## KLaSSe (11-20) in R3m, 6.5 Å film
DFT-HSE06 results
surface energy: 0.7 J/m2

## Ir5Rh4 (0 0 1) in Immm, 11.4 Å film
MACE-MPA-0 (machine-learned potential) results
surface energy: 2.8 J/m2

## Ag4CaP2 (0 0 1) in P4_2/mnm, 8.2 Å film
DFT-PBEsol results
surface energy: 0.9 J/m2

## Pt5Sc2Zn (1 0 0) in Pbam, 11.1 Å film
DFT-PBEsol results
surface energy: 2.2 J/m2

## CaLa3Pt2 (1 1 0) in Pmc2_1, 13.0 Å film
DFT-HSE06 results
remark: doubtful: it includes the strain energy of another functional's geometry
surface energy: 0.8 J/m2

## Cs2LuAgF6 in Fm-3m, (110) surface, 12.9 Å film
WC results
remark: doubtful: it includes the strain energy of another functional's geometry
surface energy: 0.3 J/m2

## copper germanium sulphide (1 0 0) in Imm2, 5.6 Å film
DFT-HSE06 results
remark: doubtful: it includes the strain energy of another functional's geometry
surface energy: 0.4 J/m2

## MnP-type RhSb (0 0 1), 9.5 Å film
DFT-r2SCAN results
surface energy: 1.0 J/m2